Simulation summary

- BiSc6Te5 (C2/m), (10-1) surface: r2SCAN+rVV10 surface formation energy 0.58 J m-2
- DyV2Fe10 (Immm), (121) surface: r²SCAN surface formation energy 2.22 J m-2
- thallium chloride (TlCl) (Pm-3m, No. 221), (100)-oriented surface: r²SCAN (remark: may be polar) surface formation energy 0.97 J m-2
- RbLa2Ti2NbO10 (P4mm), (001) surface: r²SCAN (remark: may be polar) surface formation energy 1.07 J m-2